Computed values

vdW-DF-C09 gives TiNi2Al (Fm-3m) a volume per atom of 12.5 Å³/atom.